compound; symmetry; system; method; result; experiment
ordered Cd0.25Hg0.25Zn0.5Te; Cm; -; Stillinger-Weber (force field); lowest optical phonon at the zone centre (negative if imaginary) 47.06 cm⁻¹; -
Cu1 Ga1 Ir1 Pd1; F-43m; -; r2SCAN meta-GGA; "electron-phonon coupling constant λ 0.120; electrons' mean free path at 300 K 31.19 nm"; -
cadmium selenide; Cmc2_1; -; r2SCAN meta-GGA; "lattice constant a 4.345 Å; lattice constant b 7.521 Å; lattice constant c 7.084 Å; density 5.492 g/cm³; mean distance to the nearest neighbour 2.657 Å; mean distance from Cd to its 4 nearest neighbours 2.659 Å"; CdSe (hexagonal, class 6mm, P63mc): density 5.68 g/cm³
B1 Br1 Cd2 Cl1 O3 Rb1; R3; -; HSE06 hybrid DFT; "hole mass (harmonic mean over directions) 2.136 m_e; energy of mixing from RbCd2BO3Br2 and RbCd2BO3Cl2 in the R32 structure -0.190 meV/atom"; -
Mo1 Ru1 Ti2; Fm-3m; -; HSE06 hybrid DFT; "density of states within about 0.2 eV of the Fermi level 0.789 states/eV per atom; mean Fermi velocity 5.503 10⁵ m/s"; -
ordered Sn0.5Ge0.5Se2; C2; -3% uniaxial strain along [100], other dimensions held; r2SCAN meta-GGA; calculated band gap 1.8 eV; -
As1 Bi1 O6 Sc2; R3m; -; DFT (PBEsol); formation energy -2.4 eV/atom; -
Al1 In2 P3; P-3m1; -; r2SCAN meta-GGA; "lattice constant a 3.782 Å; lattice constant c 9.282 Å; density 5.048 g/cm³; mean distance to the nearest neighbour 2.641 Å; shortest distance from Al to its first shell of neighbours 2.567 Å; longest distance from Al to its first shell of neighbours 2.567 Å"; -